Computed values

Calculations on Zr–N bond cleavage in Zr(OH)3-NHZr(OH)3 (a cluster model of an oxidized zirconium nitride surface) by HF2⁻ in aqueous solution (3 further explicit waters, etchant at 1 mol/L, a path on which the metal first binds the new group) with B3LYP-D4/C-PCM (remark: this method missed its lab check; the metal has fewer neighbors than in many solids, so may react far more easily than its film; the metal may hold too few waters; ωB97M-V's barriers on metals are below measured ones; forms with a further bridge, which can be much lower, were left out) yield a Gibbs energy rise at 25 °C (between the two points that set ωB97M-V's barrier) of 65.5 kJ/mol.
With B3LYP-D4/C-PCM, we obtain for the aqueous cleavage of the Si-O bond of SiF3-OAl(OH)3⁻ (a cluster model of a silicate of Al) by acid hydrolysis with H3O⁺ (3 further explicit waters, etchant at 1 mol/L, associative path) (remark: this method missed its lab check; the metal has fewer neighbors than in many solids, so may react far more easily than its film; the metal may hold too few waters; forms with a further bridge, which can be much lower, were left out) a Gibbs energy rise at 25 °C (between the two points that set ωB97M-V's barrier) of 48.8 kJ/mol.
Calculations on the aqueous TaO(OH)2-OTaO(OH)2 + H3PO4 reaction (Ta–O cleavage, Ta2O5 cluster model) (4 further explicit waters, etchant at 1 mol/L, a path on which the metal first binds the new group) with B3LYP-D4/C-PCM (remark: this method missed its lab check; the metal has fewer neighbors than in many solids, so may react far more easily than its film; the metal may hold too few waters; ωB97M-V's barriers on metals are below measured ones; forms with a further bridge, which can be much lower, were left out) yield a Gibbs energy rise at 25 °C (between the two points that set ωB97M-V's barrier) of 62.4 kJ/mol.
Calculations on Si–Si bond oxidation in Si(SiH3)2F-SiH3 (Si cluster model) by aqueous ClO⁻ (3 further explicit waters, etchant at 1 mol/L, multistep oxidation) with B3LYP-D4/C-PCM (remark: this method missed its lab check; rough, as its top isn't a saddle; only the oxidant's O transfer was searched, and its Cl transfer may be much faster) yield a Gibbs energy rise at 25 °C (between the two points that set ωB97M-V's barrier) of 41.6 kJ/mol.
With B3LYP-D4/C-PCM, we obtain for the aqueous cleavage of the Si-O bond of Si(OH)3-OH by water (no further explicit waters, etchant at 1 mol/L, associative path) (remark: this method missed its lab check) a Gibbs energy rise at 25 °C (between the two points that set ωB97M-V's barrier) of 151.2 kJ/mol.
With B3LYP-D4/C-PCM, we obtain for Si(OSiH3)2(OH)–CH3 + HF·H3O⁺ (aqueous Si–C cleavage, low-k OSG cluster model) (3 further explicit waters, etchant at 1 mol/L, its parts already together, associative path) (remark: this method missed its lab check) a Gibbs energy rise at 25 °C (between the two points that set ωB97M-V's barrier) of 184.1 kJ/mol.
With B3LYP-D4/C-PCM, we obtain for the reaction of the F⁻ anion with Si(OH)F2–GeH3 (model compound for SiGe) that cleaves the Si–Ge linkage in water (3 further explicit waters, etchant at 1 mol/L, associative path) (remark: this method missed its lab check; ωB97M-V's barriers for Ge and SiGe are far above those from measured etch rates) a Gibbs energy rise at 25 °C (between the two points that set ωB97M-V's barrier) of 60.7 kJ/mol.
Calculations on the Si-O bond-breaking step in wet etching of a silylated oxide or low-k film by aqueous OH⁻ (cluster model Si(OH)3-OSi(CH3)3) (3 further explicit waters, etchant at 1 mol/L, associative path) with B3LYP-D4/C-PCM (remark: this method missed its lab check) yield a Gibbs energy rise at 25 °C (between the two points that set ωB97M-V's barrier) of 69.9 kJ/mol.
Calculations on the aqueous cleavage of the Ge-O bond of Ge(OH)3-OSiH3 (a cluster model of SiGe's oxide) by water (no further explicit waters, etchant at 1 mol/L, direct path with no adduct) with B3LYP-D4/C-PCM (remark: this method missed its lab check) yield a Gibbs energy rise at 25 °C (between the two points that set ωB97M-V's barrier) of 109.7 kJ/mol.
Calculations on the aqueous cleavage of the Ge-O bond of Ge(OH)3-OSiH3 (a cluster model of SiGe's oxide) by acid hydrolysis with H3O⁺ (6 further explicit waters, etchant at 1 mol/L, associative path) with B3LYP-D4/C-PCM (remark: this method missed its lab check; probably too high, as the hydronium must stay beside the bond) yield a Gibbs energy rise at 25 °C (between the two points that set ωB97M-V's barrier) of 47.3 kJ/mol.
Calculations on Si–O bond cleavage by HF in the low-k organosilicate cluster model Si(CH3)F2-OSiH3 in aqueous solution (3 further explicit waters, etchant at 1 mol/L, associative path) with B3LYP-D4/C-PCM (remark: this method missed its lab check) yield a Gibbs energy rise at 25 °C (between the two points that set ωB97M-V's barrier) of 62.6 kJ/mol.
With B3LYP-D4/C-PCM, we obtain for Si-Ge bond oxidation by H2O2 + F⁻ (aqueous, SiGe cluster model SiH(GeH3)2-GeH3) (3 further explicit waters, etchant at 1 mol/L, its parts already together, multistep oxidation) (remark: this method missed its lab check; ωB97M-V's barriers for Ge and SiGe are far above those from measured etch rates) a Gibbs energy rise at 25 °C (between the two points that set ωB97M-V's barrier) of 103.4 kJ/mol.
Calculations on aqueous peracetic acid–HF oxidation of the Si–Si bond of Si(SiH3)2F–SiH3 as a molecular model of silicon (3 further explicit waters, etchant at 1 mol/L, its parts already together, multistep oxidation) with B3LYP-D4/C-PCM (remark: this method missed its lab check) yield a Gibbs energy rise at 25 °C (between the two points that set ωB97M-V's barrier) of 66.0 kJ/mol.
With B3LYP-D4/C-PCM, we obtain for Sc–O bond rupture upon OH⁻ attack on the Sc-silicate model compound Sc(OH)2(H2O)-OSi(OH)3 in aqueous media (3 further explicit waters, etchant at 1 mol/L, hydrolysis) (remark: this method missed its lab check; the metal has fewer neighbors than in many solids, so may react far more easily than its film; the metal may hold too few waters; ωB97M-V's barriers on metals are below measured ones; forms with a further bridge, which can be much lower, were left out) a Gibbs energy rise at 25 °C (between the two points that set ωB97M-V's barrier) of 38.4 kJ/mol.
With B3LYP-D4/C-PCM, we obtain for the SiF3-NHSi(OH)3 + H2O reaction in aqueous solution (Si–N cleavage, silicon nitride cluster model) (3 further explicit waters, in pure water, associative path) (remark: this method missed its lab check; ωB97M-V's Si-N barriers are far below those from measured etch rates) a Gibbs energy rise at 25 °C (between the two points that set ωB97M-V's barrier) of 9.1 kJ/mol.
With B3LYP-D4/C-PCM, we obtain for Si–Si scission by aqueous NH4⁺/HF2⁻ in SiH2(OH)-SiH3 (Si cluster model) (3 further explicit waters, etchant at 1 mol/L, its parts already together, associative path) (remark: this method missed its lab check; rough, as its top isn't a saddle) a Gibbs energy rise at 25 °C (between the two points that set ωB97M-V's barrier) of 71.2 kJ/mol.
With B3LYP-D4/C-PCM, we obtain for Ge–Si bond oxidation in Ge(OH)F2-SiH3 (SiGe cluster model) by aqueous H2O2 (3 further explicit waters, etchant at 1 mol/L, multistep oxidation) (remark: this method missed its lab check; ωB97M-V's barriers for Ge and SiGe are far above those from measured etch rates) a Gibbs energy rise at 25 °C (between the two points that set ωB97M-V's barrier) of 70.2 kJ/mol.
Calculations on F⁻-induced Si–N bond scission in SiF3-NHSiH3 (a cluster representing silicon nitride) in water (4 further explicit waters, etchant at 1 mol/L, associative path) with B3LYP-D4/C-PCM (remark: this method missed its lab check; ωB97M-V's Si-N barriers are far below those from measured etch rates) yield a Gibbs energy rise at 25 °C (between the two points that set ωB97M-V's barrier) of 42.2 kJ/mol.
With B3LYP-D4/C-PCM, we obtain for the aqueous cleavage of the Si-Sb bond of SiH2(OH)-SbH2 (a cluster model of antimony-doped silicon) by water (helped by NH3) (3 further explicit waters, etchant at 1 mol/L, associative path) (remark: this method missed its lab check) a Gibbs energy rise at 25 °C (between the two points that set ωB97M-V's barrier) of 64.1 kJ/mol.
Calculations on the aqueous cleavage of the Zn-Te bond of Zn(OH)(H2O)2-TeH (a cluster model of ZnTe) by water (3 further explicit waters, in pure water, hydrolysis) with B3LYP-D4/C-PCM (remark: this method missed its lab check; the vibrations don't confirm a saddle; the metal has fewer neighbors than in many solids, so may react far more easily than its film; the metal may hold too few waters; ωB97M-V's barriers on metals are below measured ones) yield a Gibbs energy rise at 25 °C (between the two points that set ωB97M-V's barrier) of 55.6 kJ/mol.
With B3LYP-D4/C-PCM, we obtain for the Mo–O bond-breaking reaction of the MoO3 model cluster MoO2(OH)-OMoO2OH with HO2⁻ (O–O bond retained) in water (3 further explicit waters, etchant at 1 mol/L, a path on which the metal first binds the new group) (remark: this method missed its lab check; the metal has fewer neighbors than in many solids, so may react far more easily than its film; the metal may hold too few waters; ωB97M-V's barriers on metals are below measured ones; forms with a further bridge, which can be much lower, were left out) a Gibbs energy rise at 25 °C (between the two points that set ωB97M-V's barrier) of 65.4 kJ/mol.
Calculations on Ta–N bond cleavage in TaO(OH)2-NHTaO(OH)2 (a cluster model of an oxidized tantalum nitride surface) by OH⁻ in aqueous solution (3 further explicit waters, etchant at 1 mol/L, hydrolysis) with B3LYP-D4/C-PCM (remark: this method missed its lab check; the metal has fewer neighbors than in many solids, so may react far more easily than its film; the metal may hold too few waters; ωB97M-V's barriers on metals are below measured ones; forms with a further bridge, which can be much lower, were left out) yield a Gibbs energy rise at 25 °C (between the two points that set ωB97M-V's barrier) of 35.9 kJ/mol.
Calculations on the aqueous oxidation of the Si-Sb bond of SiH2(OH)-SbH2 (a cluster model of antimony-doped silicon) by ClO⁻ (3 further explicit waters, etchant at 1 mol/L, one-step oxidation) with B3LYP-D4/C-PCM (remark: this method missed its lab check; only the oxidant's O transfer was searched, and its Cl transfer may be much faster) yield a Gibbs energy rise at 25 °C (between the two points that set ωB97M-V's barrier) of 51.6 kJ/mol.
Calculations on rupture of the Si–O bond of SiF3-OSi(OH)3 (a molecular model of SiO2) on attack by acetic acid in water (3 further explicit waters, etchant at 1 mol/L, associative path) with B3LYP-D4/C-PCM (remark: this method missed its lab check) yield a Gibbs energy rise at 25 °C (between the two points that set ωB97M-V's barrier) of 50.3 kJ/mol.